At the r2SCAN-D4/SMD//B3LYP-D4 level, the aqueous cleavage of the In-O bond of In(OH)2(H2O)-OZn(OH)(H2O)2 (a cluster model of an oxide of In, Ga, Zn or Sn, such as IGZO or ITO) by water (hydrolytic cleavage in neat water with 3 additional explicit waters) (remark: this method missed its lab check; the metal has fewer neighbors than in many solids, so may react far more easily than its film; the metal may hold too few waters; ωB97M-V's barriers on metals are below measured ones; forms with a further bridge, which can be much lower, were left out) shows a Δ‡G at 25 °C (greatest increase from the reactants or any preceding local minimum) of 42.4 kJ/mol and a common logarithm of the transition-state theory (TST) rate per bond per second in pure water at 25 °C of 5.4.
At the r2SCAN-D4/SMD//B3LYP-D4 level, water-induced Si-C bond scission in the Si(OH)3-CH2SiH3 cluster model of SiC or SiCO in aqueous solution (microsolvated by 2 additional waters, in pure water, direct adduct-free channel) (remark: this method missed its lab check) shows a Δ‡G at 25 °C (greatest increase from the reactants or any preceding local minimum) of 172.3 kJ/mol and a common logarithm of the transition-state theory (TST) rate per bond per second in pure water at 25 °C of -17.4.
According to LC-ωPBE-D3(BJ)/SMD//B3LYP-D4, the aqueous oxidation of the Ge-Si bond of GeH2(SiH3)-SiH3 (a cluster model of SiGe) by H2O2 with HF (3 further explicit waters, etchant at 1 mol/L, its parts already together, one-step oxidation) (remark: this method missed its lab check; ωB97M-V's barriers for Ge and SiGe are far above those from measured etch rates) has a Δ‡G at 25 °C (greatest increase from the reactants or any preceding local minimum) of 134.4 kJ/mol and a log10 of the reaction rate per bond in 1/s from the Eyring equation at 25 °C with the preassociated etchant complex at 1 M of -10.8.
According to PBE0-D3(BJ)/SMD//B3LYP-D4, the aqueous cleavage of the Ge-O bond of Ge(GeH3)3-OH (a cluster model of germanium) by HF2⁻ (3 further explicit waters, etchant at 1 mol/L, associative path) (remark: this method missed its lab check) has a Δ‡G at 25 °C (greatest increase from the reactants or any preceding local minimum) of 58.0 kJ/mol and a log10(k_Eyring/s⁻¹) per bond at 25 °C with 1 mol/L etchant of 2.6.
According to r2SCAN-D4/SMD//B3LYP-D4, Si–Br bond cleavage by F⁻ in SiH2(SiH3)–Br (a cluster model of halogen-etched silicon) in aqueous solution (with 3 extra explicit water molecules and 1 M etchant, via an associative route) (remark: this method missed its lab check; rough, as its top isn't a saddle) has a Δ‡G at 25 °C (greatest increase from the reactants or any preceding local minimum) of 30.6 kJ/mol and a log10(k_Eyring/s⁻¹) per bond at 25 °C with 1 mol/L etchant of 7.4.
According to DLPNO-CCSD(T)/CBS//B3LYP-D4 plus ωB97M-V/SMD solvation, the reaction in which water breaks the Si-Cl bond of aqueous SiH3-Cl (associative pathway in pure water, 3 extra explicit H2O) (remark: this method missed its lab check) has a Δ‡G at 25 °C (greatest increase from the reactants or any preceding local minimum) of 33.5 kJ/mol and a common logarithm of the transition-state theory (TST) rate per bond per second in pure water at 25 °C of 6.9.
According to ωB97M-V/SMD//B3LYP-D4, the aqueous cleavage of the Si-H bond of SiH-H on an edge of a ten-atom cage cut from silicon and capped with H, as on a (100) face (a cluster model of silicon) by water (3 further explicit waters, in pure water, direct path with no adduct) (remark: this method missed its lab check) has a Δ‡G at 25 °C (greatest increase from the reactants or any preceding local minimum) of 134.1 kJ/mol and a common logarithm of the transition-state theory (TST) rate per bond per second in pure water at 25 °C of -10.7.
According to ωB97M-V/C-PCM//B3LYP-D4, the aqueous cleavage of the Si-Si bond of SiH-Si under the dimer of a nine-atom cage cut from Si(100) and capped with H (a cluster model of silicon) by F⁻ (3 more waters included explicitly, 1 mol dm⁻³ etchant, proceeds directly with no adduct) (remark: this method missed its lab check) has a Δ‡G at 25 °C (greatest increase from the reactants or any preceding local minimum) of 117.2 kJ/mol and a log10(k_Eyring/s⁻¹) per bond at 25 °C with 1 mol/L etchant of -7.7.
At the LC-ωPBE-D3(BJ)/SMD//B3LYP-D4 level, the breaking of the Si-C bond in a cluster model of SiC or SiCO, SiF3-CH2SiH3, through acid hydrolysis with H3O⁺ in water (with 3 extra explicit water molecules and 1 M etchant, via an associative route) (remark: this method missed its lab check; probably too high, as the hydronium must stay beside the bond) shows a Δ‡G at 25 °C (greatest increase from the reactants or any preceding local minimum) of 180.9 kJ/mol and a log10(k_Eyring/s⁻¹) per bond at 25 °C with 1 mol/L etchant of -18.9.
According to LC-ωPBE-D3(BJ)/SMD//B3LYP-D4, the aqueous cleavage of the Si-O bond of Si(CH2NH2)(OH)2-OSiH3 (a cluster model of a low-k film or a silane's monolayer) by OH⁻ (3 extra explicit H2O, [etchant] = 1 M, associative alternative to the lowest pathway found) (remark: this method missed its lab check) has a Δ‡G at 25 °C (greatest increase from the reactants or any preceding local minimum) of 69.8 kJ/mol.
According to r2SCAN-D4/SMD//B3LYP-D4, F⁻ attack on a Si(OSiH3)2F-OSiH3 cluster representing SiO2 with Si–O bond rupture in aqueous medium (with 3 extra explicit water molecules and 1 M etchant, via an associative route) (remark: this method missed its lab check) has a Δ‡G at 25 °C (greatest increase from the reactants or any preceding local minimum) of 59.1 kJ/mol and a log10(k_Eyring/s⁻¹) per bond at 25 °C with 1 mol/L etchant of 2.4.
According to LC-ωPBE-D3(BJ)/SMD//B3LYP-D4, the aqueous cleavage of the Si-O bond of Si(C3H7)(OH)2-OSiH3 (a cluster model of a low-k film or a silane's monolayer) by water (3 additional explicit water molecules, pure water, associative pathway, not the lowest one found) (remark: this method missed its lab check) has a Δ‡G at 25 °C (greatest increase from the reactants or any preceding local minimum) of 114.4 kJ/mol.